We ran r2SCAN+rVV10 on the band of the Si-O stretch of OH bonded to Si (the lower in wavenumber of 2 such; one mode per cell) at the reacting site after the step O-SiMe3* + ZrCp(NMe2)3 → O-Zr(C5H5)(NMe2)2* + SiMe3(NMe2) (earlier: SiMe3(NMe2) binds at O-H and loses NMe2 as HNMe2) on SiO2(101) (α-cristobalite, 4.9 single silanols/nm²) (supercell cross-section 1.6 nm²) (remark: the product may have lower forms) and found that its mean bond length ⟨r⟩ of the stretching bonds is 1.634 Å and its Cartesian force constant of the bonded pair projected onto the bond axis is 25.1 eV/Å².